DFT results

According to PBEsol, Nb3Cr2Mo4 (space group P-3m1) has a volume per atom of 15.1 Å3/atom.
At the HSE06 level, rhombohedral Na2HgSnCl6 (space group R3) shows a calculated energy band gap of 2.44 eV.
At the r²SCAN level, orthorhombic CaRhSe3 (space group Cmcm) ((001)-plane biaxial strain: +2%, cell clamped out of plane) shows a mean distance to the closest neighbouring atom of 2.627 angstrom, a smallest first-neighbour distance of rhodium of 2.509 angstrom and a longest Rh bond length in the first coordination shell of 2.542 angstrom.
At the TPSS level, Al3B4N6As (space group R3m) shows a mean density of states in a window of roughly ±0.4 eV centred on EF of 0.061 states/eV per atom.
At the WC level, cubic FeCo7 (space group Fm-3m) (under biaxial strain of +2% in the (001) plane) shows a volume per atom of 10.8 Å3/atom.
At the MACE-MPA-0 (machine-learned potential) level, rhombohedral InB6As3Sb4 (space group R3m) (remark: without LO-TO splitting) shows a highest phonon wavenumber at q = 0 (without LO–TO splitting) of 524 cm⁻¹.
At the r²SCAN level, monoclinic CuZnGaSe3 (space group Cm) (ordered, space group Cm, 57% unlike pairs) shows a volumetric mass density of 5.413 g/cm³, a mean distance to the closest neighbouring atom of 2.390 angstrom, a cell length a of 6.893 angstrom, a length of lattice vector b of 11.96 angstrom, a c of 6.875 angstrom and an angle β between the conventional lattice vectors a and c of 109.4 °.
According to B3LYP, triclinic C6H23N3NiO7Se (space group P-1) has a calculated energy band gap of 4.31 eV.
At the PBEsol level, cubic FeCu7 (space group Fm-3m) (keeping the FeIr7 lattice) shows a calculated energy band gap of 0.00 eV.
According to PET-OMat-S (machine-learned potential), monoclinic Al3GaO4 (space group C2) (under biaxial strain of +2% in the (001) plane) has a strain-induced change in total energy of 9.271 meV per atom and an average in-plane stress (tensile positive) of 5.344 GPa.
At the DD-RSH-CAM level, CaMgSn2P4 (space group I-4) shows a calculated energy band gap of 1.94 eV.
At the vdW-DF-C09 level, rhombohedral Li4RhAg3 (space group R-3m) shows a formation enthalpy of -0.11 eV/atom.
At the PET-MAD-S 1.6 (machine-learned potential) level, Au2CuAs (space group P4/mmm) shows a softest optical mode frequency at q = 0 (negative if unstable) of -49.09 cm⁻¹.
At the r²SCAN0+SOC level, tetragonal Ta4Os2NiPdSn4 (space group I-4) (under biaxial strain of +1.5% in the (001) plane) shows a calculated smallest direct gap of 1.940 eV.
According to r²SCAN, cubic CsNbCl6 (space group F-43m) has a νH of 0.331, a polycrystalline P-wave velocity of 1.943 km s⁻¹, a transverse sound velocity vt of the polycrystalline aggregate of 0.977 km s⁻¹ and a Debye characteristic temperature from elastic data of 100.0 K.
According to PBEsol, tetragonal MnCoZn2 (space group I4/mmm) (at a pressure of 6 GPa) has a cell length a of 3.600 angstrom, a c of 7.274 angstrom, a volumetric mass density of 8.617 g/cm³, a mean distance to the closest neighbouring atom of 2.546 angstrom, a smallest first-neighbour distance of manganese of 2.546 angstrom and a longest Mn bond length in the first coordination shell of 2.559 angstrom.
According to HSE06+D3(BJ), Ti4Se5S3 (space group Pm) has a formation enthalpy of -1.39 eV/atom.
According to MACE-MPA-0 (machine-learned potential), trigonal RuAl5 (space group P-3m1) has an arithmetic mean of the Voigt and Reuss shear moduli of 40.34 GPa, an aggregate Young's modulus Y (VRH) of 105.5 GPa, a C11 of 158.1 GPa, a C12 of 60.86 GPa, a C13 of 61.27 GPa and a C33 of 141.7 GPa.
According to LDA (VWN), orthorhombic Co6RuNi (space group Pmm2) has a mean density of states in a window of roughly ±0.2 eV centred on EF of 1.192 states/eV per atom, a spin polarisation near the Fermi level of -20.05 % and a maximum atom-resolved spin moment of 1.657 μB.
At the PET-OMat-S (machine-learned potential) level, triclinic In4BiAs2 (space group P1) shows a formation enthalpy of 0.00 eV/atom.
According to r²SCAN, Ta2Au3 (space group I4/mmm) (+1% uniaxial strain along [100]) has a c of 20.46 angstrom, a volumetric mass density of 18.11 g/cm³, a mean distance to the closest neighbouring atom of 2.872 angstrom, a smallest first-neighbour distance of gold of 2.864 angstrom, a longest Au bond length in the first coordination shell of 2.998 angstrom and an average strain perpendicular to the loading direction of -0.307 %.
According to HISS+SOC, Hf3SiO8 (space group I-42m) has a calculated smallest direct gap of 7.458 eV.
At the HSE06 level, monoclinic K2AgAuS2 (space group C2/m) shows a me* of 0.42 m_0.
At the PET-MAD-S 1.6 (machine-learned potential) level, monoclinic Li8Ba2Bi3Sb (space group Pm) shows a volume per atom of 25.7 Å3/atom.